Task: estimate the ωB97X-D3(BJ) result for an intermediate of the gas-phase ligand exchange TiHCl3 + BH3 → TiH2Cl2 + BH2Cl (singlet, with both the old and the new bonds).
Answer: B-Cl distance (bond that the reaction forms) 1.92 Å and B-Cl Mayer bond order (bond that the reaction forms) 0.81